First-principles data

compound	symmetry	system	theory	remark	net spin on the atom (in its Voronoi cell) [electrons]
cassiterite (SnO2)	-	point defect Ni_Sn, charge -1, spin 3/2, about D2h symmetry, nucleus: Sn with 6 O at 2.03 to 2.09 Å, 3.68 Å from the atom with the most spin, mean of 4 alike	DD-PBE0 on HSE06 geometries	the ground state is unsure	0.002
monoclinic ZrO2	P21/c	Fe on Zr's site, charge -2, spin 2, about C1 symmetry, nucleus: Zr with 7 O at 1.96 to 2.34 Å, 3.87 Å from the atom with the most spin	r2SCAN on HSE06 geometries	-	0.004